* wurtzite GaN (space group P63mc), Cu on Ga's site, charge +1, spin 3/2, about C3v symmetry, nucleus: N with 1 Cu at 1.96 Å and 3 Ga at 1.97 Å, 1.96 Å from the atom with the most spin: HSE a_iso(¹⁴N) 10.1 MHz, b(¹⁴N) in A∥ = a + 2b 5.40 MHz, e²Qq/h (¹⁴N) 1.99 MHz, nuclear quadrupole coupling asymmetry η 0.00, spin density integrated over the atom's Voronoi cell 0.424 electrons, integrated s spin density inside the atomic PAW sphere 0.016 electrons